Compound & Functional & Remark & Result \\
\hline
CH$_2$CHCHCO* dissociation to CHCHCHCO* + H* at the (0001) surface of ruthenium & harmonic transition-state theory on optB88-vdW//rev-vdW-DF2 & the same calculation in rev-vdW-DF2 missed its lab check on barriers & log₁₀ of the forward rate constant k$_f$ (s⁻¹) at 200 °C 8.3; log₁₀ of the forward rate constant k$_f$ (s⁻¹) at 300 °C 9.1; log₁₀ of the forward rate constant k$_f$ (s⁻¹) at 400 °C 9.6; base-10 logarithm of the per-site reverse rate constant in s⁻¹ at 300 °C and unit coverages 6.2; log10 of the reactive uptake coefficient per gas-surface collision at T = 300 °C 0.0 \\
the reaction Al(CH3)2* + MoCl4* → Al(CH3)2Cl* + MoCl3* on Mo(110) & harmonic transition-state theory on rev-vdW-DF2 & this method missed its lab check on barriers; close to its periodic image, so may depend on the cell's size; only an estimate, as no saddle converged & log10(k$_f$/s⁻¹) at 200 °C, per site at unit coverages 5.3; log10(k$_f$/s⁻¹) at 300 °C, per site at unit coverages 6.5; log10(k$_f$/s⁻¹) at 400 °C, per site at unit coverages 7.4; base-10 logarithm of the per-site reverse rate constant in s⁻¹ at 300 °C and unit coverages 13.1 \\